First-principles data

| Formula | Symmetry | Theory | Result | observed |
|---|---|---|---|---|
| O8Ru3Sr2 | C2/m, no. 12 | r2SCAN | density 5.60 g/cm³; energy above competing phases 39 meV/atom; cohesive energy 5.29 eV/atom | - |
| As7NSr6 | P1, no. 1 | r2SCAN+rVV10 | density 4.57 g/cm³; energy above competing phases 86 meV/atom; cohesive energy 3.76 eV/atom | - |
| CaNi3Zn8 | C2, no. 5 | r2SCAN | density 7.12 g/cm³; energy above competing phases 43 meV/atom; cohesive energy 2.55 eV/atom; states at Fermi level 0.45 per eV per atom | - |
| ThAuH | Cmcm | r2SCAN | density 13.24 g/cm³; energy above competing phases -37 meV/atom; cohesive energy 4.59 eV/atom; states at Fermi level 0.48 per eV per atom | - |
| Ac2LaN6V2 | C2/m, no. 12 | r2SCAN | density 7.99 g/cm³; energy above competing phases 5 meV/atom; cohesive energy 5.91 eV/atom; states at Fermi level 0.25 per eV per atom | - |
| Co4GeNi | C2/m, no. 12 | r2SCAN | density 8.94 g/cm³; cohesive energy 4.58 eV/atom; states at Fermi level 0.597 per eV per atom | - |
| 8H-ZnS | P63mc | r2SCAN | density 4.13 g/cm³; energy above competing phases -599 meV/atom; cohesive energy 3.19 eV/atom | ZnS (phase not stated): density = 4100 kg/m³ (Ag-activated scintillator), cohesive energy = 3.18 eV per atom (bulk 3D crystal) |
| alpha-B3LaO6 | - | r2SCAN | density 4.21 g/cm³; energy above competing phases 5 meV/atom; cohesive energy 6.90 eV/atom | density = 4.18 g/cm³ (monoclinic, single crystal) |
| SbAsS3 | P21/c | r2SCAN+rVV10 | density 3.91 g/cm³; energy above competing phases 18 meV/atom; cohesive energy 3.25 eV/atom | density = 4.02 g/cm³ (getchellite, from X-ray cell) |
| B2BeC2 | P-42_1m, no. 113 | r2SCAN | density 2.90 g/cm³; cohesive energy 6.22 eV/atom | - |
| Ge4Se14Y5 | P1, no. 1 | r2SCAN+rVV10 | density 5.47 g/cm³; energy above competing phases 40 meV/atom; cohesive energy 4.58 eV/atom | - |
| Be7Cu16Si8SrTe32 | P-42m, no. 111 | HSEsol | density 5.65 g/cm³; energy above competing phases 38 meV/atom | - |
| Br18Cs6NaPb5 | P-1, no. 2 | r2SCAN+rVV10 | density 4.77 g/cm³; energy above competing phases 22 meV/atom; cohesive energy 3.08 eV/atom; states at Fermi level 0.20 per eV per atom | - |
| La2SrTe4 | I-42d, no. 122 | r2SCAN+rVV10 | density 6.29 g/cm³; energy above competing phases -1 meV/atom; cohesive energy 4.85 eV/atom | - |
| AlNd2Rh2 | C2/c, no. 15 | r2SCAN | density 8.06 g/cm³; energy above competing phases -14 meV/atom; states at Fermi level 0.44 per eV per atom | - |
| AgAsOTh | Cmme, no. 67 | r2SCAN | density 9.19 g/cm³; energy above competing phases 74 meV/atom; cohesive energy 5.59 eV/atom | - |
| C54 Ge2Ti | Fddd, no. 70 | PBEsol | density 6.90 g/cm³; energy above competing phases -60 meV/atom; states at Fermi level 0.36 per eV per atom | density = 6.69 g/cm³ (TiSi2 type, X-ray) |
| Er2MgNi2 | R-3 | r2SCAN | density 8.08 g/cm³; states at Fermi level 0.571 per eV per atom | - |
| Cu2GeI4 | P-3m1, no. 164 | r2SCAN | density 5.27 g/cm³; energy above competing phases 10 meV/atom; cohesive energy 2.63 eV/atom | - |
| C8Hf3Mo6 | P-31m, no. 162 | r2SCAN | density 10.22 g/cm³; energy above competing phases 123 meV/atom; cohesive energy 7.07 eV/atom; states at Fermi level 0.60 per eV per atom | - |
| N5Sc3Ti3 | Cm, no. 8 | r2SCAN | density 4.64 g/cm³; energy above competing phases 43 meV/atom; cohesive energy 6.46 eV/atom; states at Fermi level 0.38 per eV per atom | - |
| Cs3W2N5 | P-3m1 | r2SCAN | density 4.96 g/cm³; energy above competing phases 81 meV/atom; cohesive energy 4.77 eV/atom | - |
| As2CaHf | R-3m, no. 166 | r2SCAN | density 6.72 g/cm³; energy above competing phases -138 meV/atom; cohesive energy 4.90 eV/atom; states at Fermi level 0.11 per eV per atom | - |
| BiO9Ta3 | P2_1/m, no. 11 | r2SCAN | density 8.87 g/cm³; energy above competing phases 11 meV/atom; cohesive energy 6.76 eV/atom | - |